Calculated properties

A (10-10)-oriented surface of V4SiC3 [P6_3/mmc] was studied in DFT-r2SCAN, where its γ_surf equals 1.72 J/m^2.
Within DFT-r2SCAN, La7In3O2 [Cmmm] is found to have a net spin moment of 0.00 μ_B/atom.